Calculated properties

ordinary Si-Si bond with an additional hydrogen atom close to the interface between SiO<sub>2</sub> and Si<sub>0.5</sub>Ge<sub>0.5</sub>(001) coherently strained to Si, d<sub>int</sub> = 1.6 Å (in Si<sub>0.5</sub>Ge<sub>0.5</sub>, from interface #1) by DFT-HSE06 (remark: one site in one model; a metastable level; its depth differs with its charge; this method missed its lab check) → E<sub>t</sub> − E<sub>v</sub> (+1/0), Si<sub>0.5</sub>Ge<sub>0.5</sub> 0.39 eV, E<sub>t</sub> − E<sub>v</sub> (0/-1), Si<sub>0.5</sub>Ge<sub>0.5</sub> 0.31 eV